Simulation summary

Y₂In₅Ge (space group Pmmm, #47); r2SCAN; abs. cross section per particle volume (small sphere in water, 400–700 nm): 12 μm²/μm³; abs. cross section per particle volume (small sphere in water, 700–1350 nm): 3.4 μm²/μm³
MgTiIr₄Zn₂ (space group P4/mmm, #123); r2SCAN; average QTAIM atomic volume of Mg: 4.6 Å^3; average QTAIM atomic volume of Ti: 8.3 Å^3; average QTAIM atomic volume of Ir: 19.8 Å^3; average QTAIM atomic volume of Zn: 10.0 Å^3
BaSr2CaCu (space group P4/mmm); r2SCAN; Ba 5d partial density of states at the Fermi level per eV per Ba atom: 1.58; Sr 4d partial density of states at the Fermi level per eV per Sr atom: 0.82; Ca 3d partial density of states at the Fermi level per eV per Ca atom: 0.40; Cu 3d partial density of states at the Fermi level per eV per Cu atom: 0.035
C₄H₁₆Cl₆N₂Sn (space group Pnnm, #58); r2SCAN+rVV10; electron effective mass m*: 1.20 m0
Sc6Cu2Zn (space group Immm); r2SCAN; abs. cross section per particle volume (small sphere in water, 400–700 nm): 23 μm²/μm³; abs. cross section per particle volume (small sphere in water, 700–1350 nm): 5.4 μm²/μm³
Y(SeO₃)Br (space group Pnma, #62); r2SCAN; n(Y 4d) per atom summed over filled states: 1.2; occupied Y 4d band center relative to the valence band maximum: -2.78 eV; n(Se 4p) per atom summed over filled states: 2.1; occupied Se 4p band center relative to the valence band maximum: -4.88 eV; n(Br 4p) per atom summed over filled states: 5.5; occupied Br 4p band center relative to the valence band maximum: -0.79 eV
Li₂GeO₃ (space group Cmc2₁, #36); r2SCAN; stiffness matrix element C11: 135 GPa; stiffness matrix element C12: 46.8 GPa; stiffness matrix element C13: 48.7 GPa; stiffness matrix element C22: 124 GPa; stiffness matrix element C23: 45.8 GPa; stiffness matrix element C33: 140 GPa
Y₆SiTe₃S₂ (space group C2/m, #12); r2SCAN+rVV10; density of states at the Fermi energy including spin-orbit interaction: 0.37 per eV per atom